Computed values

Formula & Symmetry & Case & Method & Calculated band gap [eV] \\
\hline
SnCdSe₂ (tin cadmium selenide) & P6₃mc & fixed SnZnSe₂ cell & HSE06 hybrid DFT & 0.72 \\